DFT results

crystal  theory  shear modulus [GPa]  Young's modulus [GPa]
L1₂-ordered Pt3Ag  r²SCAN  64  176